Task: estimate the HSE06 ΔSCF on r²SCAN geometries result for the Ga self-interstitial paired with a Ca-for-Ga substitution (Ga_i–Ca_Ga) in GaN (charge +2, atom: Ga with 4 N at 1.85 to 2.10 Å, 1 Ca at 2.51 Å and 3 Ga at 2.57 to 2.67 Å, part of the defect) (remark: such values missed their lab check, which had only other elements).
Answer: Ga 2p core-level shift relative to the perfect crystal 1.77 eV

Q: What does r²SCAN ΔSCF give for a Ga atom (with a share of the trapped electrons; neighbours O at 1.86, 1.91 and 1.92 Å; nearest metal Zn at 2.41 Å; 1.97 Å from the defect) at an O vacancy (charge 0; the missing O was bonded to 2 In, 1 Ga and 1 Zn; nearest metals Zn at 1.7 Å, Ga at 2.0 Å, In at 2.4 Å, In at 2.6 Å and Ga at 3.2 Å) in amorphous 4:1:1 indium-gallium-zinc oxide (remark: not checked against measurements; a learned potential made the glass)?
A: The Ga 2p binding energy relative to the average for gallium in the defect-free film is -0.88 eV.

Task: estimate the HSE06 ΔSCF on r²SCAN geometries result for a Ga-for-Al substitution paired with a Ca-for-Al substitution (Ga_Al–Ca_Al) in α-Al2O3 (charge -1, atom: Ga with 6 O at 1.88 to 2.12 Å, part of the defect) (remark: such values missed their lab check, which had only other elements).
Answer: Ga 2p binding energy minus that of gallium substituting for aluminum in charge state 0 -0.46 eV

Q: What does HSE06 ΔSCF on r²SCAN geometries give for a Ga atom (with a share of the trapped electrons; neighbours O at 1.88, 1.90, 2.05 and 2.14 Å; nearest metal Ga at 2.44 Å; 3.93 Å from the defect) at an O vacancy holding one H (charge -1; as H on metal; the missing O was bonded to 1 In, 2 Ga and 1 Zn; nearest metals Ga at 1.7 Å, Zn at 2.1 Å, In at 2.3 Å, Ga at 2.6 Å and Ga at 3.4 Å) in amorphous 1:4:1 indium-gallium-zinc oxide (remark: not checked against measurements; a learned potential made the glass; metals trap two of the electrons, and in HSE06 such forms are almost never as stable as charge +1; includes a lasting rearrangement of the glass; without the cell's charged background, about 0.2 eV higher per unit of positive charge)?
A: The Ga 2p binding energy relative to the average for gallium in the defect-free film is -0.47 eV.

Q: What does r²SCAN ΔSCF give for a Ga atom (neighbours O at 1.90, 1.94, 1.96, 1.96 and 1.98 Å; nearest metal Ga at 2.88 Å; 2.7 Å from the defect) at an O vacancy (charge +2; the missing O was bonded to 4 Ga; nearest metals Ga at 2.0 Å, Ga at 2.1 Å, Ga at 2.5 Å, Ga at 2.7 Å and Ga at 3.1 Å) in amorphous Ga2O3 (a-Ga2O3) (remark: not checked against measurements; a learned potential made the glass; without the cell's charged background, about 0.2 eV higher per unit of positive charge)?
A: The Ga 2p binding energy relative to the average for gallium in the defect-free film is 0.18 eV.

Task: estimate the HSE06 ΔSCF on r²SCAN geometries result for a Ga atom (with a share of the trapped electrons; neighbours O at 1.86, 1.91 and 1.95 Å; nearest metal Ga at 2.35 Å; 1.95 Å from the defect) at an O vacancy holding one H (charge -1; as H on metal; the missing O was bonded to 3 Ga; nearest metals Ga at 1.7 Å, Ga at 2.0 Å, Ga at 2.2 Å, Ga at 3.0 Å and Zn at 3.3 Å) in a-InGaZnO4 model prepared by cooling at 3 K/ps (remark: not checked against measurements; a learned potential made the glass; metals trap two of the electrons, and in HSE06 such forms are almost never as stable as charge +1; without the cell's charged background, about 0.2 eV higher per unit of positive charge).
Answer: Ga 2p binding energy relative to the average for gallium in the defect-free film -0.15 eV

Task: estimate the HSE06 ΔSCF result for a Ga atom (bonded to 3 N at 1.88 to 1.89 Å; 2.3 Å from the defect's centre; 1.1 Å into the Al0.25Ga0.75N from the interface at the metal face (0001) of Al0.25Ga0.75N) at an N vacancy (charge +3; 1.2 Å into the amorphous Si3N4 from the interface at the metal face (0001) of Al0.25Ga0.75N) in a stack of Si3N4 on the polar faces of Al0.25Ga0.75N (remark: atoms' shifts narrowly missed their lab check; one small model of the interface).
Answer: Ga 2p core-level shift (CLS) from the mean binding energy inside the Al0.25Ga0.75N in the absence of the defect 1.83 eV

Q: What does LAK ΔSCF on r²SCAN geometries give for a Ga atom (with a share of the trapped electrons; neighbours O at 1.91, 1.93 and 1.94 Å; nearest metal Zn at 2.37 Å; 4.08 Å from the defect) at an O vacancy holding one H (charge -1; as H on metal; the missing O was bonded to 2 Ga and 2 Zn; nearest metals Ga at 1.6 Å, Ga at 2.1 Å, Zn at 2.4 Å, Zn at 3.3 Å and Zn at 3.4 Å) in a-GaZnO (Ga:Zn = 2:1) (remark: not checked against measurements; a learned potential made the glass; metals trap two of the electrons; includes a lasting rearrangement of the glass; without the cell's charged background, about 0.2 eV higher per unit of positive charge)?
A: The Ga 2p binding energy relative to the average for gallium in the defect-free film is -1.02 eV.